{"formula": "AlB₂As₃", "sg": "P6̄m2", "case": "at 0.5 GPa", "xc": "PBE+D3(BJ)", "unit cell dimension a [Å]": 3.381, "cell length c [Å]": 21.00, "crystal density [g/cm3]": 4.365, "mean nearest-neighbour (NN) spacing [Å]": 2.092, "minimum distance from As to its nearest neighbors [Å]": 1.952, "maximum first-shell bond length around arsenic [Å]": 2.495}
{"formula": "In2PAs", "sg": "P3m1", "xc": "r2SCAN meta-GGA", "direction-averaged hole mass m_h (harmonic mean) [m₀]": 0.080}
{"formula": "YSc₂GaN₄", "sg": "R3̄m", "case": "on the lattice of YSc2InN4", "xc": "HSE06 hybrid DFT", "theoretical E_g (direct) [eV]": 2.575}
{"formula": "La₂Y₂Al₂O₉", "sg": "P3m1", "xc": "HSEsol", "theoretical band-gap energy [eV]": 3.13}
{"formula": "TlBiO₃", "sg": "Pbcm", "case": "on the lattice of TlVO3", "xc": "HSE06 hybrid DFT", "theoretical E_g (direct) [eV]": 1.703}
{"formula": "V₄CP₂", "sg": "P6̄2m", "xc": "DFT (PBE)", "cell volume per atom [Å³ per atom]": 11.8}
{"formula": "GeC7", "sg": "P-43m", "case": "+0.5% biaxial strain in the (001) plane", "xc": "GFN1-xTB (tight binding)", "theoretical band-gap energy [eV]": 4.31}
{"formula": "Cd₃MgS₂Se₂", "sg": "Cmm2", "xc": "PET-OMat-S (machine-learned potential)", "remark": "without LO-TO splitting", "ω_max(Γ) [cm^-1]": 309}